First-principles data

- a-SrTiO₃, reaction Ti-O + HCl → Ti-Cl + H-O of one molecule with one Ti-O bond, at one 1.79 Å bond chosen for a low-energy saddle point, where the Ti under attack has 5 O neighbours and the leaving O has 2 Ti and 1 Sr, its other bonds lying at 106° and 157° to this one: PBE0-D3(BJ) on r²SCAN+rVV10 geometries (remark: a learned potential made the glass; the molecule falls apart with no barrier; the attacked bond doesn't fully break) calculated cell bandgap at the Γ point after the reaction 5.51 eV
- a-Si₂N₂O, reaction Si-O + CH3OH → Si-OCH3 + H-O of one molecule with one Si-O bond, for one representative 1.64 Å Si–O bond, attacked Si coordinated by 1 O and 3 N, leaving O by 2 Si, Si–O–Si angle 128°: PBE0-D3(BJ) on r²SCAN+rVV10 geometries (remark: a learned potential made the glass) calculated electronic gap of the cell at k = 0 before the gas molecule enters 5.38 eV, calculated E_g (supercell, Γ, pre-reaction complex) 5.29 eV
- amorphous Al2SiO5, reaction Si-O + H2 → Si-H + H-O of one molecule with one Si-O bond, at one 1.62 Å bond picked as typical, with the attacked Si bonded to 5 O, and the leaving O to 1 Si and 2 Al at angles of 93° and 132° to the bond: r²SCAN+rVV10 (remark: a learned potential made the glass) calculated electronic gap of the cell at k = 0 before the gas molecule enters 4.63 eV, calculated E_g (supercell, Γ, pre-reaction complex) 4.71 eV
- a-Al₃O₃N, reaction Al-O + HBr → Al-Br + H-O of one molecule with one Al-O bond, attack at Al 5-fold coordinated by O, leaving O 3-fold coordinated by Al at 113° and 124° to the reacting bond, one 1.93 Å bond chosen for low product energy: PBE0-D3(BJ) on r²SCAN+rVV10 geometries (remark: a learned potential made the glass) calculated electronic gap of the cell at k = 0 before the gas molecule enters 5.61 eV
- a-Nb₂O₅, reaction Nb-O + CH3OH → Nb-OCH3 + H-O of one molecule with one Nb-O bond, local geometry of one bond selected for a low transition state: length 3.39 Å, Nb–O–Nb angles involving it 113° and 134°, 5 O nearest neighbours at the attacked Nb, 2 Nb at the leaving O: r²SCAN+rVV10 (remark: a learned potential made the glass; the attacked bond doesn't fully break) calculated supercell bandgap at the Γ point in the transition state 2.93 eV, calculated cell bandgap at the Γ point after the reaction 2.85 eV
- phosphosilicate glass (P/Si molar ratio 0.125, simulated as Si₃₂P₄O₇₄), reaction Si-O + CH3OH → Si-OCH3 + H-O of one molecule with one Si-O bond, at one 1.63 Å bond selected for low transition-state and product energies, attacked Si coordinated by 4 O, leaving O by 2 Si, Si–O–Si angle 126°: PBE0-D3(BJ) on r²SCAN+rVV10 geometries (remark: the glass is a bond-switching model) calculated electronic gap of the cell at k = 0 before the gas molecule enters 7.93 eV, calculated E_g (supercell, Γ, pre-reaction complex) 6.71 eV, calculated supercell bandgap at the Γ point in the transition state 7.72 eV, calculated cell bandgap at the Γ point after the reaction 7.95 eV
- amorphous MgAl2O4, reaction Al-O + HF → Al-F + H-O of one molecule with one Al-O bond, at one 1.74 Å bond picked as typical, with the attacked Al bonded to 4 O, and the leaving O to 2 Al and 1 Mg at angles of 94° and 122° to the bond: PBE0-D3(BJ) on r²SCAN+rVV10 geometries (remark: a learned potential made the glass; the molecule falls apart with no barrier; the attacked bond doesn't fully break) calculated cell bandgap at the Γ point after the reaction 5.80 eV
- a-InGaZnO₄, reaction Ga-O + H2O → Ga-OH + H-O of one molecule with one Ga-O bond, at one 1.91 Å bond chosen for a low-energy saddle point, where the Ga under attack has 5 O neighbours and the leaving O has 2 Ga and 1 In, its other bonds lying at 104° and 105° to this one: PBE0-D3(BJ) on r²SCAN+rVV10 geometries (remark: a learned potential made the glass) calculated electronic gap of the cell at k = 0 before the gas molecule enters 3.34 eV, calculated E_g (supercell, Γ, pre-reaction complex) 3.43 eV, calculated cell bandgap at the Γ point after the reaction 3.42 eV